We ran HSE on monoclinic RaPtBr₅Cl (Cm, no. 8) and found that its mixing energy relative to RaPtCl₆ and RaPtBr₆ in the R-3m structure is 1.450 meV atom⁻¹.